MgZnTe2 in Pmn21; r2SCAN+rVV10; field gradient Vzz (Mg): -0.088 ×10²¹ V/m²; field gradient's asymmetry (Mg): 0.37; quadrupole coupling size (Mg): 0.424 MHz; highest NQR line (Mg): 0.124 MHz; field gradient Vzz (Zn): -0.48 ×10²¹ V/m²; field gradient's asymmetry (Zn): 0.46
RhPtZnIn in Pmmm; DFT (r2SCAN); field gradient Vzz (Rh): 3.73 ×10²¹ V/m²; field gradient's asymmetry (Rh): 0.60; field gradient Vzz (Zn): -2.13 ×10²¹ V/m²; field gradient's asymmetry (Zn): 0.33; quadrupole coupling size (Zn): 6.28 MHz; highest NQR line (Zn): 1.84 MHz
LaRh3B in Pm-3m; DFT (r2SCAN); field gradient Vzz (La): 0.00 ×10²¹ V/m²; field gradient Vzz (Rh): -5.33 ×10²¹ V/m²; field gradient's asymmetry (Rh): 0.00; field gradient Vzz (B): 0.00 ×10²¹ V/m²
LaY2AlN in P4/mmm; DFT (r2SCAN); field gradient Vzz (La): -21.5 ×10²¹ V/m²; field gradient's asymmetry (La): 0.00; quadrupole coupling size (La): 107 MHz; highest NQR line (La): 23.0 MHz; field gradient Vzz (Y): -17.0 ×10²¹ V/m²; field gradient's asymmetry (Y): 0.07
Ca$_2$Rh$_3$Ir$_2$B$_4$ in No. 69; DFT (r2SCAN); field gradient Vzz (Ca): -2.99 ×10²¹ V/m²; field gradient's asymmetry (Ca): 0.94; quadrupole coupling size (Ca): 2.95 MHz; highest NQR line (Ca): 0.572 MHz; field gradient Vzz (B): 1.02 ×10²¹ V/m²; field gradient's asymmetry (B): 0.62
Cu$_8$Si in No. 139; DFT (r2SCAN); field gradient Vzz (Si): -0.07 ×10²¹ V/m²; field gradient's asymmetry (Si): 0.00
LiPF$_6$ in No. 148; DFT (r2SCAN); field gradient Vzz (F): 20.0 ×10²¹ V/m²; field gradient's asymmetry (F): 0.05
Ag3CoF6 in Immm; r2SCAN+U; field gradient Vzz (Co): -0.23 ×10²¹ V/m²; field gradient's asymmetry (Co): 0.90; quadrupole coupling size (Co): 2.35 MHz; highest NQR line (Co): 0.461 MHz